Calculated properties

Within SOGGA, a neutral Ga-site vacancy (site 2 of 3) in ordered In0.625Ga0.375Se0.5S0.5 (P3m1, No. 156) (simulation box of 48 atoms) (remark: doubtful: the moment doesn't fit the electron count, so bands are partly filled on this k-mesh) is found to have a net spin moment of the cell of 0.626 μB and a largest spin moment on one atom of 0.049 μB.